At the LDA level, TiRhCoGa in I-4m2 shows a net magnetic moment μ of 0.00 μ_B/atom.
According to LDA, antimony sulfide (Sb<sub>2</sub>S<sub>3</sub>) in R-3c (at 0.5 GPa) has an orientationally averaged effective hole mass (harmonic average) of 0.820 m_0.
According to mBEEF, Cd4SSe2Te in P-4m2 has an effective mass of electrons of 0.11 m_0.
At the PBEsol level, Ag<sub>2</sub>ZnGeSe<sub>3</sub>Te in Amm2 shows a D(E) averaged from about 0.4 eV below to about 0.4 eV above E<sub>F</sub> of 0.286 states/eV per atom and an energy relative to the Cm ordering of 26.07 meV per atom.
At the rVV10 level, C<sub>3</sub>F<sub>3</sub>BrN<sub>2</sub>S<sub>3</sub> in P2<sub>1</sub>/m (remark: without LO-TO splitting) shows a highest optical phonon frequency at Γ of 1383 cm-1.
According to r2SCAN, PbCd<sub>2</sub>Se<sub>3</sub> in P3m1 has a formation energy per atom of -0.63 eV/atom.
According to PBEsol, ordered In<sub>0.5</sub>Sc<sub>0.5</sub>N in Pmc2<sub>1</sub> has a volume per atom of 14.8 A^3/atom.
At the MACE-MPA-0 (machine-learned potential) level, Y6NbS12 in R-3 shows a lowest zone-center optical phonon frequency (negative if imaginary) of -107.9 cm-1.
According to PBEsol, Sb<sub>4</sub>As<sub>2</sub>SeS<sub>2</sub> in P1 (P1-ordered) has a crystal density of 5.624 g/cm³, a nearest-neighbor distance averaged over all atoms of 2.690 Å, a lattice constant a of 6.996 Å, a lattice constant b of 7.863 Å and a c-axis length of 9.124 Å.
At the rev-vdW-DF2 level, MoW<sub>3</sub>S<sub>7</sub>Se in P3m1 shows a formation energy per atom of -0.93 eV/atom.
At the HSE06 level, IrC<sub>4</sub>N<sub>2</sub>H<sub>4</sub>Br<sub>2</sub> in Cmmm (remark: doubtful: a missing or small moment may come from starting with too little spin, or none) shows a D(E) averaged from about 0.4 eV below to about 0.4 eV above E<sub>F</sub> of 0.214 states/eV per atom.
At the r2SCAN level, ordered SnS0.25Se0.25Te0.5 in C2/m, no. 12 shows a volume per atom of 28.9 A^3/atom.
At the PBEsol level, Sc<sub>5</sub>GaN<sub>6</sub> in C2/m shows a calculated energy gap of 0.34 eV.
At the HSE06 level, Co3AlNi4 in P2/m shows a D(E) averaged from about 0.2 eV below to about 0.2 eV above E<sub>F</sub> of 0.271 states/eV per atom, a near-E<sub>F</sub> spin polarization of -15.83 % and a largest on-site spin moment of 2.033 Bohr magnetons.
According to r2SCAN+D3(BJ), C<sub>12</sub>H<sub>12</sub>N<sub>2</sub>Te<sub>2</sub> in P-1 (at 1 GPa) (remark: doubtful: the cell isn't fully relaxed) has a calculated energy gap of 1.45 eV.
At the DD-r2SCANH level, montroydite (HgO) in Pnma (-2.4% uniaxial strain along [010]) shows an onset energy of strong light absorption (abs. coeff. 10/μm) of 3.613 eV, a reflectance at 589 nm of 17.57 %, a RI at 589 nm of 2.444, a k (589 nm) of 0.000, a RI at 193 nm of 2.216 and a k (193 nm) of 1.294. Experiment gives unstrained HgO (montroydite, orthorhombic, Pnma) a refractive index of 2.5 (at 589 nm, single value).